## Hf2VPtSi4 (space group Pm, no. 6)
DFT-r2SCAN results
volume per atom: 15.9 Å3/atom